DFT results

Formula  Space group  Case  Method  d$_{NN}$(Zn), bulk, q = +1 [angstrom]  q_Löwdin(Zn), bulk, defect charge +1 [e]  Hirshfeld moment on the Zn atom in the bulk crystal (q = +1) [Bohr magnetons]
Si  Fd$\bar{3}$m, cubic  interstitial Zn at the perfect 60° dislocation, Burgers vector 1/2⟨110⟩, line along ⟨110⟩, glide plane (111), core structure: glide set, with a 5/7 ring and its core atoms paired along the line, one defect per 15.4 Å of line  DFT (r2SCAN)  2.46  1.24  0.15